low-density non-crystalline InGaZnO$_{4}$ (mass density 4.75 g/cm³), Zn atom (bonded to 3 O at 1.87 to 1.95 Å), sample 4, generated by quenching, no defect introduced by r²SCAN with semicore states (remark: such values missed their lab check; a learned potential made the glass) → quadrupole coupling C_Q of ⁶⁷Zn 50.6 MHz